Lu2GaAlO6 in P21/c by r²SCAN+U ΔSCF, scaled to measurement -> lowest Eu²⁺ 4f–5d absorption energy 3.07 eV, 5d → 4f emission energy E_em of Eu²⁺ 2.36 eV